DFT results

La5Si2HI [I4/mcm]
functional: DFT (PBEsol)
crystallographic density Dx: 6.38 g/cm3
density of states at the Fermi level: 1.25 per eV per atom

ScRhTe [P6_3mc]
functional: HSE06 hybrid DFT
theoretical band gap: 0.00 eV